Calculated properties

Calculations on a vanadium-on-Fe substitution (8-fold site) in η-Fe5Si3 (1 out of 20) with r²SCAN yield a density of states within about 0.4 eV of the Fermi level of 0.686 states/eV per atom, a spin polarisation near the Fermi level of -56.27 %, a net spin moment of the cell of 36.73 μB and a largest spin moment on one atom of 2.405 μB. Calculations on O4TaTi in P2/c with PBEsol+U yield a density of states within about 0.4 eV of the Fermi level of 0.226 states/eV per atom, a spin polarisation near the Fermi level of 99.43 % and a largest spin moment on one atom of 0.835 μB. Calculations on Ag2AuSe4Si in I-42m with rVV10 yield a density of states within about 0.4 eV of the Fermi level of 0.472 states/eV per atom. Calculations on a neutral Ta vacancy (next to 4 Mo, 4 Ta and 6 W) in MoTa3W2 in Pm (calculated in a cell of 36 atoms) with GGA-PBEsol yield a density of states within about 0.4 eV of the Fermi level of 0.746 states/eV per atom.